r²SCAN run on Sr7In3O2 (space group I4/mmm, No. 139) finished: volume per atom = 31.8 Å³ per atom
r2SCAN+rVV10 run on Ga4SiSb2Te (space group I-42m, No. 121) finished: volume per atom = 27.0 Å³ per atom